We ran PBE on SrMgSn (Pnma) and found that its shear modulus is 26 GPa and its Young's modulus is 64 GPa.
We ran r²SCAN on FeSeS (Pmn21) and found that its shear modulus is 116 GPa and its Young's modulus is 271 GPa.
We ran PBE on ReNi (P6̄m2) and found that its shear modulus is 115 GPa and its Young's modulus is 305 GPa.
We ran r²SCAN on NaHg₄As₃ (R3̄m) and found that its shear modulus is 15 GPa and its Young's modulus is 41 GPa.
We ran r²SCAN on CoPd₂Te₂ (Ibam) and found that its shear modulus is 42 GPa and its Young's modulus is 112 GPa.
We ran r²SCAN on Mg₂RuZn (Fm3̄m) and found that its shear modulus is 31 GPa and its Young's modulus is 84 GPa.
We ran r²SCAN on YNiIr2Si2 (Imma) and found that its shear modulus is 103 GPa and its Young's modulus is 265 GPa.
When Rh₄BeZnAl₂ (I4/mmm) is calculated with r²SCAN, the shear modulus is 115 GPa and the Young's modulus is 293 GPa.
When MgPdPtCu (P4/nmm) is calculated with r²SCAN, the shear modulus is 53 GPa and the Young's modulus is 142 GPa.
We ran r²SCAN on ScHfB4 (P6/mmm) and found that its shear modulus is 231 GPa and its Young's modulus is 516 GPa.
We ran r2SCAN+U on CeLuPaO₆ (Cmcm) and found that its shear modulus is 87 GPa and its Young's modulus is 230 GPa.
When MnPt₅As (P4/mmm) is calculated with r²SCAN, the shear modulus is 73 GPa and the Young's modulus is 196 GPa.
We ran r2SCAN+rVV10 on BaHgSe₂ (Pmc2₁) and found that its shear modulus is 15 GPa and its Young's modulus is 39 GPa.
We ran r²SCAN on SnTaS₂ (P6₃/mmc) and found that its shear modulus is 34 GPa and its Young's modulus is 88 GPa.
When Fe2WO6 (Pbcn) is calculated with r²SCAN, the shear modulus is 73 GPa and the Young's modulus is 195 GPa.
We ran r²SCAN on TlSbTeSe (P2₁/c) and found that its shear modulus is 10 GPa and its Young's modulus is 25 GPa.